Simulation summary

We ran harmonic transition-state theory on RPBE//rev-vdW-DF2 on the reaction Ni(acac)2* → Ni(acac)* + acac* on Al-terminated Ni2Al3(10-11) (acac: acetylacetonate) and found that its log10 of the forward rate constant in s⁻¹ (200 °C) is 11.1, its log10 of the forward rate constant in s⁻¹ (300 °C) is 11.3, its log10 of the forward rate constant in s⁻¹ (400 °C) is 11.5, its log10 of the backward rate constant in s⁻¹ (300 °C, per site at unit coverages) is 0.8 and its log10 of the reaction probability per collision from the gas (300 °C) is 0.0.

We ran harmonic transition-state theory on r²SCAN+rVV10//rev-vdW-DF2 on the reaction SiH3N(CH3)2* → N(CH3)2* + SiH3* on Si-terminated IrSi(011) (axes b < a < c) precovered with 2.5 CH2CHCH2 per nm² (in-plane cell area 1.57 nm²) (remark: the same calculation in rev-vdW-DF2 missed its lab check on clean surfaces' barriers; the layer rearranges into a higher form than its reference, and a lower one may exist; it may split as it lands; the path may rise further; only an estimate, as no saddle converged; may be too fast, as any rise to the separated fragments isn't counted) and found that its log10 of the forward rate constant in s⁻¹ (200 °C) is 8.7, its log10 of the forward rate constant in s⁻¹ (300 °C) is 9.4 and its log10 of the forward rate constant in s⁻¹ (400 °C) is 9.9.

We ran harmonic transition-state theory on optB88-vdW//rev-vdW-DF2 on the reaction RuCl4* → RuCl3* + Cl* on Ru(0001) precovered with 7.9 NH per nm² (1.02 nm² cell) (remark: the same calculation in rev-vdW-DF2 missed its lab check on clean surfaces' barriers; no saddle, and the path may rise further; may be too fast, as any rise to the separated fragments isn't counted) and found that its log10 of the forward rate constant in s⁻¹ (200 °C) is 10.2, its log10 of the forward rate constant in s⁻¹ (300 °C) is 10.8, its log10 of the forward rate constant in s⁻¹ (400 °C) is 11.1 and its log10 of the reaction probability per collision from the gas (300 °C, if the layer doesn't block it) is 0.0.

When the bond-breaking step H2O* → OH* + hydrogen adatom on molybdenum (110) with a preadsorbed PF3 density of 3.6 nm⁻² (in-plane cell area 1.12 nm²) is calculated with harmonic transition-state theory on rev-vdW-DF2 (remark: this method missed its lab check on clean surfaces' barriers), the log10 of the forward rate constant in s⁻¹ (200 °C) is 9.8, the log10 of the forward rate constant in s⁻¹ (300 °C) is 10.4, the log10 of the forward rate constant in s⁻¹ (400 °C) is 10.8 and the log10 of the backward rate constant in s⁻¹ (300 °C, per site at unit coverages) is -1.2.

When Si3H8* dissociating to SiH3SiH2* + SiH3* on Ni/Si-terminated NiSi(111) carrying 0.6 preadsorbed iPr-dad per square nanometre (1.54 nm² cell, iPr-dad: 1,4-diisopropyl-1,4-diazabutadiene) is calculated with harmonic transition-state theory on RPBE//rev-vdW-DF2 (remark: an adsorbed state may be short-lived; a lower path, on which other bonds change too, may exist; the reactant is unbound in this method, so this means little), the log10 of the forward rate constant in s⁻¹ (200 °C) is 2.2, the log10 of the forward rate constant in s⁻¹ (300 °C) is 3.6 and the log10 of the forward rate constant in s⁻¹ (400 °C) is 4.6.

When Co(CO)3(NO)* → Co(CO)3* + NO* on C2H5-precovered (3.3 nm⁻²) Al/Co-terminated CoAl(110) (in-plane cell area 0.91 nm²) is calculated with harmonic transition-state theory on rev-vdW-DF2 (remark: this method missed its lab check on clean surfaces' barriers; the barrier may be too high, as the path starts above the reactants' lowest state; the program warned about an electronic state; may be too fast, as any rise to the separated fragments isn't counted), the log10 of the forward rate constant in s⁻¹ (200 °C) is 4.9, the log10 of the forward rate constant in s⁻¹ (300 °C) is 6.5, the log10 of the forward rate constant in s⁻¹ (400 °C) is 7.5 and the log10 of the reaction probability per collision from the gas (300 °C, if the layer doesn't block it) is 0.0.

When SiClI(a) → SiI(a) + Cl(a) on Ti5Si3(0001)-Si/Ti is calculated with harmonic transition-state theory on RPBE//rev-vdW-DF2 (remark: the program warned about an electronic state; no saddle, and the path may rise further), the log10 of the forward rate constant in s⁻¹ (200 °C) is 10.3, the log10 of the forward rate constant in s⁻¹ (300 °C) is 10.8, the log10 of the forward rate constant in s⁻¹ (400 °C) is 11.1 and the log10 of the backward rate constant in s⁻¹ (300 °C, per site at unit coverages) is 3.9.

We ran harmonic transition-state theory on r²SCAN+rVV10//rev-vdW-DF2 on the reaction Co(iPr-dad)2* → Co(CH3CH(CH3)NCHCNCH(CH3)CH3)(iPr-dad)* + H* on Si-terminated CoSi2(111) precovered with 2.0 N(CH3)2 per nm² (1.49 nm² cell, iPr-dad: 1,4-diisopropyl-1,4-diazabutadiene) (remark: the same calculation in rev-vdW-DF2 missed its lab check on clean surfaces' barriers; the barrier may be too high, as the path starts above the reactants' lowest state; may be too fast, as any rise to the separated fragments isn't counted) and found that its log10 of the forward rate constant in s⁻¹ (200 °C) is 2.4, its log10 of the forward rate constant in s⁻¹ (300 °C) is 4.1 and its log10 of the forward rate constant in s⁻¹ (400 °C) is 5.3.

When *CHCCCHCHO → *CHCCCHCO + *H over Rh(100) is calculated with harmonic transition-state theory on r²SCAN+rVV10//rev-vdW-DF2 (remark: the same calculation in rev-vdW-DF2 missed its lab check on barriers), the log10 of the forward rate constant in s⁻¹ (200 °C) is 10.7, the log10 of the forward rate constant in s⁻¹ (300 °C) is 11.1, the log10 of the forward rate constant in s⁻¹ (400 °C) is 11.4 and the log10 of the backward rate constant in s⁻¹ (300 °C, per site at unit coverages) is 5.1.

We ran harmonic transition-state theory on optB88-vdW//rev-vdW-DF2 on Si2H6(ads) → SiH3SiH2(ads) + H(ads) over EtCp-precovered (1.9 per nm²) Co/Si-terminated CoSi(100) (in-plane cell area 1.56 nm²) (remark: the same calculation in rev-vdW-DF2 missed its lab check on clean surfaces' barriers; it may split as it lands) and found that its log10 of the forward rate constant in s⁻¹ (200 °C) is 10.3, its log10 of the forward rate constant in s⁻¹ (300 °C) is 10.8 and its log10 of the forward rate constant in s⁻¹ (400 °C) is 11.2.

We ran harmonic transition-state theory on r²SCAN+rVV10//rev-vdW-DF2 on the reaction NiCp(NO)* → Ni(Cp)* + NO* on Ni-terminated δ-Ni2Si(100) (axes b < a < c) precovered with 7.6 H per nm² (in-plane cell area 1.05 nm²) (remark: the same calculation in rev-vdW-DF2 missed its lab check on clean surfaces' barriers; the layer rearranges into a higher form than its reference, and a lower one may exist; may be too fast, as any rise to the separated fragments isn't counted) and found that its log10 of the forward rate constant in s⁻¹ (200 °C) is 7.2, its log10 of the forward rate constant in s⁻¹ (300 °C) is 8.3, its log10 of the forward rate constant in s⁻¹ (400 °C) is 9.0 and its log10 of the reaction probability per collision from the gas (300 °C, if the layer doesn't block it) is 0.0.

We ran harmonic transition-state theory on optB88-vdW//rev-vdW-DF2 on the SiH4* → SiH3* + H* elementary reaction on Si-terminated PtSi ((011) facet, axes b < a < c) with an F precoverage of 10.1 per nm² (in-plane cell area 1.58 nm²) (remark: the same calculation in rev-vdW-DF2 missed its lab check on clean surfaces' barriers; the surface itself rearranges; the layer rearranges into a lower form than its reference; an adsorbed state may be short-lived; it may split as it lands; the layer has a lower arrangement that the search missed; counts from the reactant's rearranged layer; the top may be too high, as its layer is in a higher form than the reactant's; may include a further rebuilding of the surface; the barrier may be too low, as DFT didn't follow the whole path) and found that its log10 of the forward rate constant in s⁻¹ (200 °C) is -0.4, its log10 of the forward rate constant in s⁻¹ (300 °C) is 1.4 and its log10 of the forward rate constant in s⁻¹ (400 °C) is 2.7.

When SiH3CH3* → SiH2CH3* + H* on Br-precovered, Si-terminated NbSi2(10-12) (6.5 Br/nm²) (in-plane cell area 1.53 nm²) is calculated with harmonic transition-state theory on optB88-vdW//rev-vdW-DF2 (remark: the same calculation in rev-vdW-DF2 missed its lab check on clean surfaces' barriers; the surface itself rearranges; an adsorbed state may be short-lived), the log10 of the forward rate constant in s⁻¹ (200 °C) is 2.6, the log10 of the forward rate constant in s⁻¹ (300 °C) is 4.1 and the log10 of the forward rate constant in s⁻¹ (400 °C) is 5.1.

When the reaction Al(CH3)3Cl* + ZrCpCl2* → Zr(CH3)CpCl2* + Al(CH3)2Cl* on Al-terminated D023-ZrAl3(110) is calculated with harmonic transition-state theory on rev-vdW-DF2 (remark: this method missed its lab check on barriers), the log10 of the forward rate constant in s⁻¹ (200 °C, per site at unit coverages) is 0.8, the log10 of the forward rate constant in s⁻¹ (300 °C, per site at unit coverages) is 2.7, the log10 of the forward rate constant in s⁻¹ (400 °C, per site at unit coverages) is 4.1 and the log10 of the backward rate constant in s⁻¹ (300 °C, per site at unit coverages) is 2.4.

When the reaction SiI3OH* → SiI3* + OH* on Si-terminated Mo5Si3(110) is calculated with harmonic transition-state theory on r²SCAN+rVV10//rev-vdW-DF2 (remark: the same calculation in rev-vdW-DF2 missed its lab check on barriers; an adsorbed state has a lower form, perhaps behind a barrier; the path may rise further; only an estimate, as no saddle converged), the log10 of the forward rate constant in s⁻¹ (200 °C) is 9.7, the log10 of the forward rate constant in s⁻¹ (300 °C) is 10.3 and the log10 of the forward rate constant in s⁻¹ (400 °C) is 10.7.

We ran harmonic transition-state theory on rev-vdW-DF2 on the dissociation of adsorbed HCOOH into adsorbed HCOO and H on Ir(111) with 1.9 preadsorbed Cp ligands per nm² (in-plane cell area 1.61 nm²) (remark: this method missed its lab check on clean surfaces' barriers; the layer has a lower arrangement that the search missed) and found that its log10 of the forward rate constant in s⁻¹ (200 °C) is 12.3, its log10 of the forward rate constant in s⁻¹ (300 °C) is 12.4, its log10 of the forward rate constant in s⁻¹ (400 °C) is 12.4 and its log10 of the backward rate constant in s⁻¹ (300 °C, per site at unit coverages) is 6.2.